First-principles data

Formula, Space group, Theory, mh* (harmonic average over directions) [mₑ]
rubidium zinc iodide RbZn2I5, "C2, #5", TASK, 1.341
potassium tin arsenide KSnAs, "P6_3mc, #186", r²SCAN, 0.359